Computed values

| crystal | system | method | remark | segregation energy from a substitutional site in bulk TiN (negative if bound) (most stable site) [eV] |
|---|---|---|---|---|
| Cu replacing Ti at the Σ5 [001] tilt boundary with symmetric (310) boundary planes in NaCl-structure TiN | 0.57 nm² per solute atom | RPBE | not checked against measurements | -0.95 |